First-principles data

Task: estimate the r2SCAN+rVV10 result for an m-Hf0.5Zr0.5O2 (110) slab in vacuum (P21/c, 8 cation layers) (Hf/Zr in alternate layers, double-sided adsorption, 1 HCl per side, cell area 38 Å²) (remark: not checked against measurements; sensitive to the arrangement of H).
Answer: mean nearest-neighbor cation–anion distance in cation layer 1 from the face with higher E_vac 2.129 Å, mean nearest-neighbor cation–anion distance in cation layer 2 from the face with higher E_vac 2.135 Å, mean nearest-neighbor cation–anion distance in cation layer 3 from the face with higher E_vac 2.128 Å, mean nearest-neighbor cation–anion distance in cation layer 4 from the face with higher E_vac 2.133 Å, mean nearest-neighbor cation–anion distance in cation layer 5 from the face with higher E_vac 2.134 Å and mean nearest-neighbor cation–anion distance in cation layer 6 from the face with higher E_vac 2.128 Å